Simulation summary

formula & system & functional & remark & shortest adsorbate–surface O–Ti distance (O of the adsorbate, Ti of the surface) [Å] & z(Ru, precursor) − z(top heavy atom, undisturbed layer) [Å] & net Bader charge of the adsorbed molecule [e] \\
\hline
bare TiN(100) & RuO4 adsorbed on a full inhibitor layer of 3-hexyne (bound by hexyne → C6H9* + ½ H2; 2.8 per nm²), 1.78 nm² cell & r2SCAN+rVV10 & its electronic state is in doubt & 1.76 & -1.5 & -1.67 \\